crystal; system; method; remark; segregation energy from the same sort of site in bulk CuAl2 (negative if bound) at the most stable site [eV]
Cl substituting for Cu at the (101)[010] symmetric tilt grain boundary in θ-CuAl2; 1.08 solute atoms per nm²; r²SCAN; "not checked against measurements; a lower structure of the clean boundary exists"; -1.21